First-principles data

compound & symmetry & functional & remark & result \\
\hline
K$_{3}$RbCs$_{2}$F$_{6}$ & C2/m & hybrid DFT (HSE06) & - & calculated smallest valence-to-conduction band separation at the same k-point 7.76 eV; calculated E$_{g}$ (with SOC) 7.68 eV \\
Rb$_{3}$Er$_{3}$PaS$_{8}$ & R-3m & r2SCAN+rVV10 & 4f levels left out & calculated smallest valence-to-conduction band separation at the same k-point 0.58 eV; calculated E$_{g}$ (with SOC) 0.49 eV \\
Ba3H5Br & Cmcm & hybrid DFT (HSE06) & - & calculated smallest valence-to-conduction band separation at the same k-point 3.75 eV; calculated E$_{g}$ (with SOC) 3.56 eV \\
KCoMnCl$_{6}$ & P1 & hybrid DFT (HSE06) & - & calculated smallest valence-to-conduction band separation at the same k-point 1.78 eV \\